Simulation summary

Bi_4 on Si(111) terminated with 1 ML CH3, counted as one CH3 per top Si atom, without surface reaction
functional: rev-vdW-DF2
remark: the same calculation in r2SCAN+rVV10 missed its lab check
relative energy of the upright or heaped isomer with respect to the flat-lying isomer: -1.68 eV